{"compound": "monoclinic Li4ZnTeO6", "space_group": "C2", "system": "(33-1) slab", "method": "r2SCAN", "surface energy per unit area [J/m^2]": 1.0}
{"compound": "monoclinic GeSiB5", "space_group": "C2", "system": "(201) slab", "method": "r2SCAN", "surface energy per unit area [J/m^2]": 2.4}